{"compound": "the aqueous cleavage of the Si-Si bond of SiH2F-SiH3 (a cluster model of silicon) by F⁻ with NH4⁺", "system": "3 further explicit waters, etchant at 1 mol/L, its parts already together, associative path", "method": "ωB97M-V/C-PCM//B3LYP-D4", "remark": "this method missed its lab check; the change with temperature is unreliable", "log10 of the Eyring rate per bond in s⁻¹ (80 °C, 1 mol/L of preassociated etchant)": 2.3}
{"compound": "zirconium silicate model compound SiF₃-OZr(OH)₃ undergoing H₃PO₄-facilitated Si–O hydrolysis in water", "system": "plus 3 explicit H2O, etchant conc. 1 M, proceeding associatively", "method": "PBE0-D3(BJ)/SMD//B3LYP-D4", "remark": "this method missed its lab check; the change with temperature is unreliable; the metal has fewer neighbors than in many solids, so may react far more easily than its film; the metal may hold too few waters; forms with a further bridge, which can be much lower, were left out", "log10 of the Eyring rate per bond in s⁻¹ (80 °C, 1 mol/L of etchant)": 6.6, "log10 of the Eyring rate per bond in s⁻¹ (160 °C, 1 mol/L of etchant)": 7.8}
{"compound": "the aqueous cleavage of the Si-N bond of Si(OH)3-N(CH3)SiH3 (a cluster model of SiCN) by HF2⁻", "system": "3 further explicit waters, etchant at 1 mol/L, associative path", "method": "PBE0-D3(BJ)/SMD//B3LYP-D4", "remark": "this method missed its lab check; the change with temperature is unreliable; ωB97M-V's Si-N barriers are far below those from measured etch rates", "log10 of the Eyring rate per bond in s⁻¹ (80 °C, 1 mol/L of etchant)": 2.6}
{"compound": "the aqueous oxidation of the Si-H bond of Si(OH)3-H by H2O2 with F⁻", "system": "3 further explicit waters, etchant at 1 mol/L, its parts already together, multistep oxidation", "method": "r2SCAN-D4/SMD//B3LYP-D4", "remark": "this method missed its lab check; the change with temperature is unreliable", "log10 of the Eyring rate per bond in s⁻¹ (80 °C, 1 mol/L of preassociated etchant)": 2.0}
{"compound": "Si-Si bond cleavage in SiH₂(SiH₃)-SiH₃ (a cluster model of silicon) by OH⁻ in aqueous solution", "system": "plus 2 explicit H2O, etchant conc. 1 M, proceeding associatively", "method": "PBE0-D3(BJ)/SMD//B3LYP-D4", "remark": "this method missed its lab check; the change with temperature is unreliable", "log10 of the Eyring rate per bond in s⁻¹ (80 °C, 1 mol/L of etchant)": 5.4}
{"compound": "aqueous cleavage of the Si-O bond of Si(OH)F2-OH by HF2⁻ with NH4⁺", "system": "3 more waters included explicitly, 1 mol dm⁻³ etchant with its components already associated, proceeds associatively", "method": "PBE0-D3(BJ)/SMD//B3LYP-D4", "remark": "this method missed its lab check; the change with temperature is unreliable", "log10 of the Eyring rate per bond in s⁻¹ (80 °C, 1 mol/L of preassociated etchant)": 6.7}
{"compound": "the aqueous cleavage of the B-N bond of B(OH)2-NHBH2 (a cluster model of boron nitride) by water", "system": "3 further explicit waters, in pure water, associative path", "method": "r2SCAN-D4/SMD//B3LYP-D4", "remark": "this method missed its lab check; the change with temperature is unreliable; a lower path may exist", "log10 of the Eyring rate per bond in s⁻¹ (80 °C, in pure water)": -1.3, "log10 of the Eyring rate per bond in s⁻¹ (160 °C, in pure water)": -0.1}
{"compound": "aqueous-phase rupture of the Si–O linkage by the OH⁻ ion in a silylated oxide or low-permittivity film modeled as the cluster Si(CH₂Cl)(CH₃)₂-OSiH₃", "system": "plus 3 explicit H2O, etchant conc. 1 M, proceeding associatively", "method": "PBE0-D3(BJ)/SMD//B3LYP-D4", "remark": "this method missed its lab check; the change with temperature is unreliable", "log10 of the Eyring rate per bond in s⁻¹ (80 °C, 1 mol/L of etchant)": 0.7}
{"compound": "the aqueous cleavage of the Si-H bond of Si(OSiH3)2(SiH3)-H (a cluster model of silicon's native oxide) by OH⁻ with N(CH3)4⁺", "system": "3 further explicit waters, etchant at 1 mol/L, its parts already together, associative path", "method": "PBE0-D3(BJ)/SMD//B3LYP-D4", "remark": "this method missed its lab check; the change with temperature is unreliable", "log10 of the Eyring rate per bond in s⁻¹ (80 °C, 1 mol/L of preassociated etchant)": 6.1}
{"compound": "the aqueous cleavage of the Ta-O bond of TaO(OH)2-OTaO(OH)2 (a cluster model of Ta2O5) by HF", "system": "4 further explicit waters, etchant at 1 mol/L, a path on which the metal first binds the new group", "method": "LC-ωPBE-D3(BJ)/SMD//B3LYP-D4", "remark": "this method missed its lab check; the change with temperature is unreliable; the vibrations don't confirm a saddle; the metal has fewer neighbors than in many solids, so may react far more easily than its film; the metal may hold too few waters; ωB97M-V's barriers on metals are below measured ones; forms with a further bridge, which can be much lower, were left out", "log10 of the Eyring rate per bond in s⁻¹ (80 °C, 1 mol/L of etchant)": 2.8}
{"compound": "cleavage of the Si-N bond in Si(NH₂)₂(OH)-NHSiH₃ (a Si3N4 model cluster) by aqueous F⁻", "system": "A-type (associative) path, +1 explicit H2O, 1 M etchant", "method": "PBE0-D3(BJ)/SMD//B3LYP-D4", "remark": "this method missed its lab check; the change with temperature is unreliable; with so few waters the barrier may be far off; ωB97M-V's Si-N barriers are far below those from measured etch rates", "log10 of the Eyring rate per bond in s⁻¹ (80 °C, 1 mol/L of etchant)": 4.7}
{"compound": "the aqueous cleavage of the Mo-O bond of MoO2(OH)-OMoO2OH (a cluster model of MoO3) by water", "system": "4 further explicit waters, in pure water, hydrolysis", "method": "PBE0-D3(BJ)/SMD//B3LYP-D4", "remark": "this method missed its lab check; the change with temperature is unreliable; the metal has fewer neighbors than in many solids, so may react far more easily than its film; the metal may hold too few waters; ωB97M-V's barriers on metals are below measured ones; forms with a further bridge, which can be much lower, were left out", "log10 of the Eyring rate per bond in s⁻¹ (80 °C, in pure water)": 8.8, "log10 of the Eyring rate per bond in s⁻¹ (160 °C, in pure water)": 7.5}
{"compound": "Si–Ge scission in SiGe by F⁻(aq) with NH₄⁺(aq) (cluster model: SiH(GeH₃)(OH)-GeH₃)", "system": "3 more waters included explicitly, 1 mol dm⁻³ etchant with its components already associated, proceeds associatively", "method": "r2SCAN-D4/SMD//B3LYP-D4", "remark": "this method missed its lab check; the change with temperature is unreliable; ωB97M-V's barriers for Ge and SiGe are far above those from measured etch rates", "log10 of the Eyring rate per bond in s⁻¹ (80 °C, 1 mol/L of preassociated etchant)": 4.2}
{"compound": "aqueous Sc-N scission with HCl as the etching species (Sc(OH)F(H₂O)-NHSc(OH)₂(H₂O) cluster for ScN)", "system": "1 M pre-complexed etchant, +3 explicit H2O, new metal-ligand bond forms first", "method": "r2SCAN-D4/SMD//B3LYP-D4", "remark": "this method missed its lab check; the change with temperature is unreliable; the metal has fewer neighbors than in many solids, so may react far more easily than its film; the metal may hold too few waters; ωB97M-V's barriers on metals are below measured ones; forms with a further bridge, which can be much lower, were left out", "log10 of the Eyring rate per bond in s⁻¹ (80 °C, 1 mol/L of preassociated etchant)": 6.1}
{"compound": "aqueous Al-N scission with HF as the etching species (AlF₂(H₂O)-NHAl(OH)₂(H₂O) cluster for AlN)", "system": "3 additional explicit H₂O, etchant at 1 mol L⁻¹, path starting with binding of the new group at the metal center", "method": "PBE0-D3(BJ)/SMD//B3LYP-D4", "remark": "this method missed its lab check; the change with temperature is unreliable; the metal has fewer neighbors than in many solids, so may react far more easily than its film; the metal may hold too few waters; ωB97M-V's barriers on metals are below measured ones; forms with a further bridge, which can be much lower, were left out", "log10 of the Eyring rate per bond in s⁻¹ (80 °C, 1 mol/L of etchant)": 7.3}
{"compound": "OH⁻-mediated Si–N bond breaking with N(CH₃)₄⁺ participation in the SiCN model compound Si(CH₃)(NH₂)₂-NHSiH₃ in water", "system": "3 more waters included explicitly, 1 mol dm⁻³ etchant with its components already associated, proceeds associatively", "method": "r2SCAN-D4/SMD//B3LYP-D4", "remark": "this method missed its lab check; the change with temperature is unreliable; ωB97M-V's Si-N barriers are far below those from measured etch rates", "log10 of the Eyring rate per bond in s⁻¹ (80 °C, 1 mol/L of preassociated etchant)": 0.8}
{"compound": "aqueous oxidation of the Si-Si bond of SiH(OH)-SiH2 in the ring SiH(OH)(SiH2)3 (a cluster model of amorphous silicon) by HO2⁻", "system": "explicit solvation by 3 extra waters, 1 molar etchant, oxidation in more than one elementary step", "method": "LC-ωPBE-D3(BJ)/SMD//B3LYP-D4", "remark": "this method missed its lab check; the change with temperature is unreliable", "log10 of the Eyring rate per bond in s⁻¹ (80 °C, 1 mol/L of etchant)": 5.6}
{"compound": "Si(OH)F₂-NHSiH₃ + HO₂⁻ (O-O intact) in aqueous solution, Si-N bond cleavage (silicon nitride cluster model)", "system": "plus 3 explicit H2O, etchant conc. 1 M, proceeding associatively", "method": "PBE0-D3(BJ)/SMD//B3LYP-D4", "remark": "this method missed its lab check; the change with temperature is unreliable; a deeper minimum may come first, from which it would be higher; ωB97M-V's Si-N barriers are far below those from measured etch rates", "log10 of the Eyring rate per bond in s⁻¹ (80 °C, 1 mol/L of etchant)": 6.0}
{"compound": "HF etching of the Sn-O bond of the Sn(OH)₃-OGa(OH)₂(H₂O) cluster (model of an In, Ga, Zn or Sn oxide, e.g. IGZO or ITO) in water", "system": "3 additional explicit H₂O, etchant at 1 mol L⁻¹, path starting with binding of the new group at the metal center", "method": "PBE0-D3(BJ)/SMD//B3LYP-D4", "remark": "this method missed its lab check; the metal has fewer neighbors than in many solids, so may react far more easily than its film; the metal may hold too few waters; ωB97M-V's barriers on metals are below measured ones; forms with a further bridge, which can be much lower, were left out", "log10 of the Eyring rate per bond in s⁻¹ (25 °C, 1 mol/L of etchant)": 4.6}
{"compound": "H₃PO₄-mediated water attack that cleaves the Si–O bond of Si(CH₃)₂F-OSiH₃ (a molecular model of a low-κ organosilicate) in aqueous solution", "system": "plus 3 explicit H2O, etchant conc. 1 M, proceeding associatively", "method": "ωB97M-V/C-PCM//B3LYP-D4", "remark": "this method missed its lab check; the change with temperature is unreliable", "log10 of the Eyring rate per bond in s⁻¹ (80 °C, 1 mol/L of etchant)": -2.5, "log10 of the Eyring rate per bond in s⁻¹ (160 °C, 1 mol/L of etchant)": -1.6}
{"compound": "aqueous cleavage of the Ge-Ge bond of GeH-Ge at a corner of a ten-atom cage cut from germanium and capped with H, as on a (111) face (a cluster model of germanium) by water", "system": "3 additional explicit water molecules, pure water, direct pathway without an adduct", "method": "r2SCAN-D4/SMD//B3LYP-D4", "remark": "this method missed its lab check; the change with temperature is unreliable; rough, as its top isn't a saddle; ωB97M-V's barriers for Ge and SiGe are far above those from measured etch rates", "log10 of the Eyring rate per bond in s⁻¹ (80 °C, in pure water)": -12.7, "log10 of the Eyring rate per bond in s⁻¹ (160 °C, in pure water)": -9.5}
{"compound": "Si–N bond cleavage in the silicon nitride cluster model Si(NHSiH₃)₂(NH₂)-NHSiH₃ by F⁻ with NH₄⁺ in aqueous solution", "system": "3 more waters included explicitly, 1 mol dm⁻³ etchant with its components already associated, proceeds associatively", "method": "ωB97M-V/C-PCM//B3LYP-D4", "remark": "this method missed its lab check; the change with temperature is unreliable; probably overstates the barrier, as another protonated group would leave first; ωB97M-V's Si-N barriers are far below those from measured etch rates", "log10 of the Eyring rate per bond in s⁻¹ (80 °C, 1 mol/L of preassociated etchant)": 3.1}
{"compound": "aqueous OH⁻ etching of the Si-O bond of Si(OH)₂F-OH", "system": "plus 3 explicit H2O, etchant conc. 1 M, proceeding associatively", "method": "ωB97M-V/C-PCM//B3LYP-D4", "remark": "this method missed its lab check; the change with temperature is unreliable", "log10 of the Eyring rate per bond in s⁻¹ (80 °C, 1 mol/L of etchant)": 5.4}
{"compound": "Si-Si scission by HF(aq) (Si model cluster: Si(SiH₃)(OH)₂-SiH₃)", "system": "no further explicit waters, etchant at 1 mol/L, direct path with no adduct", "method": "PBE0-D3(BJ)/SMD//B3LYP-D4", "remark": "this method missed its lab check; the change with temperature is unreliable", "log10 of the Eyring rate per bond in s⁻¹ (80 °C, 1 mol/L of etchant)": -10.4}